We ran vdW-DF2 on H<sub>2</sub>O(ads) on bare β-phase Mo<sub>2</sub>N(001) (undissociated, 0.69 molecules/nm²) (remark: the surface is metastable, as it has a lower form) and found that its shortest bond length between an O atom of the adsorbate and an Mo atom of the surface is 2.35 Å. When HCOOH adsorbed on bare Mo(110) (coverage 0.89 per nm², intact) is calculated with r²SCAN+rVV10, the shortest bond length between an O atom of the adsorbate and an Mo atom of the surface is 2.13 Å, the shortest bond length between an C atom of the adsorbate and an Mo atom of the surface is 2.20 Å, the largest change in carbon-oxygen bond length on adsorption is 0.215 Å, the largest change in carbon-hydrogen bond length on adsorption is -0.004 Å and the largest change in oxygen-hydrogen bond length on adsorption is 0.001 Å. When CO<sub>2</sub> on the Si-terminated (110) surface of Mo<sub>3</sub>Si is calculated with rev-vdW-DF2, the closest O(ads)–Mo(surf) contact is 2.12 Å, the closest C(ads)–Si(surf) contact is 1.94 Å, the closest C(ads)–Mo(surf) contact is 2.45 Å and the d<sub>max</sub>(O-C) within the adsorbate is 1.30 Å.